At the RPBE level, a (113) slab of Lu2IrGa8 (space group P4/mmm, tetragonal) shows a RPBE E_ads(N2, molecular) of -0.24 eV.
At the r²SCAN+rVV10 level, Sr3GeO (space group Pnma, orthorhombic) shows a bulk modulus of 51 GPa.
At the DFT (r2SCAN) level, Dy2Au3Ga5 (space group Cmc21, orthorhombic) (remark: 4f moments left out) shows a magnetic moment per atom of 0.00 μ_B/atom.
At the DFT (r2SCAN) level, Ag16PtTa15O48 (space group R-3, rhombohedral) shows a theoretical density of 9.30 g cm⁻³, a signed distance to the hull of all other phases (positive above) of 16 meV/atom and an atomization energy per atom of 5.95 eV per atom.
According to HSE06 with spin-orbit coupling where it matters, over all directions, SrIn2O4 (space group Pnma, orthorhombic) (carriers: electrons) has an average electron effective mass of 0.28 m0.
According to hybrid DFT (HSE06), CuPt(CN)4 (space group Cmcm, orthorhombic) has a theoretical direct band gap of 3.38 eV and a theoretical band-gap energy (incl. SOC) of 3.20 eV.
According to DFT (r2SCAN), the (110) surface of NiHf2N2 (space group I4/mmm) has a r2SCAN-calculated energy of nondissociative adsorption of H2 of -0.21 eV.
At the r²SCAN+rVV10 level, Ti3Si2 (space group P4/mbm) shows a bulk modulus of 155 GPa.
According to DFT (r2SCAN), interstitial B in AlRuO4 (space group P21/c) has a single-atom boron binding energy in the host of 4.66 eV, a partial atomic volume of a single added B atom of 4.5 Å^3 and a change in total magnetic moment of the cell on adding one B atom of 1 μ_B.
According to DFT (r2SCAN), PdSi31B16P16 (space group C2, monoclinic) has a formation energy per atom of -0.17 eV per atom.
At the DFT (r2SCAN) level, β-CoAl shows a maximum atomic magnetic moment μ_max of 0.60 μ_B, a saturation magnetisation μ_0M_s of 0.00 T, a magnitude of the spin polarisation P at the Fermi energy of 0.00 % and a FM stabilisation energy against the most favourable competing order of -22 meV per magnetic atom.
At the hybrid DFT (HSE06) level, CaPt3O6 (space group Cmmm, orthorhombic) shows a volume of 11.7 A^3/atom.